Calculated properties

r2SCAN predicts that a self-trapped hole (STH) in SrZr₄(AsO₄)₆ (R-3) has an energy gain upon self-trapping of 1.08 eV, an energy level above the valence band maximum of 2.67 eV, a distortion energy E_dist of 1.59 eV and a migration barrier of 0.34 eV.
HSE06 predicts that the N–Zr complex (N_O–Zr_Ga) in β-Ga₂O₃ (C2/m) (remark: N_O–Zr_Ga(+5) may not be converged; the host may rearrange around N_O–Zr_Ga(+5)) has a total magnetization for charge state q = +5 of 1 μ_B.
r2SCAN+U gives the (100) surface of FeTi2O5 (Cmcm) (ending in half a plane of FeTi2O5 over FeTi2O5) an outward relaxation of surface Fe atoms relative to the slab center of -0.12 Å and an outward relaxation of surface Ti atoms relative to the slab center of -0.12 Å.
r2SCAN gives the (001) surface of YAuAl (Pnma) (ending in Y over Au) an azimuthally averaged tensile surface stress of 2.2 N/m.
HSE06 predicts that a (100) slab of BaSn₂S₄ (Pnma) (terminated by Ba over 2 S, from the bulk band edges) has an electron affinity χ of 2.5 eV.
r2SCAN gives a (10-10) slab of LaPdIn (P-62m) (terminated by La over Pd) an outward relaxation of surface La atoms relative to the slab center of -0.23 Å.
r2SCAN gives a (110) slab of ordered Ta₀.₂Nb₀.₈ (I4/m) (terminated by Nb over Nb and Ta) an outward relaxation of surface Nb atoms relative to the slab center of -0.21 Å.
r2SCAN gives a (110) slab of monoclinic MgWO₄ (terminated by 2 O over MgW) an ESS − EV (filled surface states) of 0.13 eV and an azimuthally averaged tensile surface stress of 1.3 N/m.